Simulation summary

Crystal; Symmetry; System; Method; Result
CoZn; P4/mmm; (201) surface; r2SCAN; surface energy γ 1.67 J m⁻²
Ag5AlS4; P21; -; r²SCAN+rVV10; ΔH_f -0.40 eV per atom
Mo4Sc2Fe2NiMg3O16; P2/m; -; r²SCAN+U; mass per unit volume 4.98 g/cm³
Hf2InFeO6; P21/c; -; r²SCAN+U; volume 13.5 A^3/atom